* amorphous SiO2 with 4.1 OH per nm², tricarbonyl(trimethylenemethane)ruthenium adsorbed on a full inhibitor layer of butyl(dimethylamino)dimethylsilane (bound by SiMe2(nBu)(NMe2) + H* → SiC6H15* + C2H7N; 2.1 per nm²), less one molecule per cell,, 1.45 nm² cell: rev-vdW-DF2//r²SCAN+rVV10 (remark: not checked against measurements; one patch of a glass that a learned potential made; the slab has a lower form) adsorption energy of the intact molecule, negative when bound -0.57 eV